the aqueous conversion of [Ni(C2H3O3)(H2O)4]⁺ (octahedral, triplet, ligand bound by 1 alcohol OH and 1 carboxyl O, protonated at coordinated alcohol O) to [Ni(C2H3O3)(H2O)5]⁺ (octahedral, triplet, ligand bound by 1 carboxyl O, protonated at alcohol O), balanced by liquid water; ligand, in any protonation state: glycolate
functional: r2SCAN-D4/SMD//B3LYP-D4 with no outer waters
remark: not checked against measurements
change in standard Gibbs free energy at 25 °C: -3.2 kJ/mol

aqueous conversion of [Co(NO3)(OH)(H2O)4] (octahedral, quartet, ligand bound by 1 O) to [Co(NO3)(OH)(H2O)3] (octahedral, quartet, ligand bound by 2 O), balanced by liquid water; ligand, in any protonation state: nitrate
functional: ωB97M-V/SMD//B3LYP-D4 with no outer waters
remark: not checked against measurements
change in standard Gibbs free energy at 25 °C: -5.7 kJ/mol

the aqueous conversion of [Ti(C6H5O7)(OH)3]²⁻ (distorted octahedral, singlet, ligand bound by 1 alcohol O and 2 carboxyl O, protonated at carboxyl O) to [Ti(C6H4O7)(OH)2(H2O)]²⁻ (octahedral, singlet, ligand bound by 1 alcohol O and 2 carboxyl O), balanced by liquid water; ligand, in any protonation state: citrate
functional: LC-ωPBE-D3(BJ)/SMD//B3LYP-D4 with no outer waters
remark: not checked against measurements
change in standard Gibbs free energy at 25 °C: 22.0 kJ/mol

aqueous conversion of [WO(C4H4O6)(OH)2(H2O)] (distorted octahedral, singlet, ligand bound by 1 alcohol O and 1 carboxyl O, protonated at alcohol O and carboxyl O) to [WO(C4H4O6)(OH)2] (octahedral, singlet, ligand bound by 1 alcohol O and 2 carboxyl O, protonated at alcohol O and carboxyl O), balanced by liquid water; ligand, in any protonation state: L-tartrate
functional: LC-ωPBE-D3(BJ)/SMD//B3LYP-D4 with no outer waters
remark: not checked against measurements
change in standard Gibbs free energy at 25 °C: -0.3 kJ/mol

reaction [InF$_{2}$(H$_{2}$O)$_{4}$]⁺ (octahedral, singlet) → [InF$_{2}$(H$_{2}$O)$_{3}$]⁺ (trigonal bipyramidal, singlet) in water, water in the balanced reaction taken as liquid
functional: ωB97M-V/SMD//B3LYP-D4 with no outer waters
remark: not checked against measurements; a structure keeps a stray imaginary mode
change in standard Gibbs free energy at 25 °C: 28.4 kJ/mol

aqueous conversion of [Fe(C3H2O4)(H2O)4]⁺ (octahedral, sextet, ligand bound by 2 carboxyl O) to [Fe(C3H3O4)(OH)(H2O)3]⁺ (octahedral, sextet, ligand bound by 2 carboxyl O, protonated at carboxyl O), balanced by liquid water; ligand, in any protonation state: malonate
functional: ωB97M-V/SMD//B3LYP-D4 with no outer waters
remark: not checked against measurements
change in standard Gibbs free energy at 25 °C: 19.0 kJ/mol

aqueous conversion of [GeF(OH)3(H2O)] (trigonal bipyramidal, singlet) to [GeF(OH)3] (tetrahedral, singlet), water in the balanced reaction taken as liquid
functional: ωB97M-V/SMD//B3LYP-D4 with 12 explicit outer waters and a learned potential's vibrations
remark: not checked against measurements; unsure by about 10 kJ/mol
change in standard Gibbs free energy at 25 °C: 16.0 kJ/mol

aqueous conversion of [Ti(C6H7O7)(OH)(H2O)3]²⁺ (distorted octahedral, singlet, ligand bound by 1 alcohol O and 1 carboxyl O, protonated at carboxyl O ×3) to [Ti(C6H8O7)(OH)2(H2O)3]²⁺ (octahedral, singlet, ligand bound by 1 carboxyl O, protonated at alcohol O and carboxyl O ×3), balanced by liquid water; ligand, in any protonation state: citrate
functional: r2SCAN-D4/SMD//B3LYP-D4 with no outer waters
remark: not checked against measurements
change in standard Gibbs free energy at 25 °C: 33.8 kJ/mol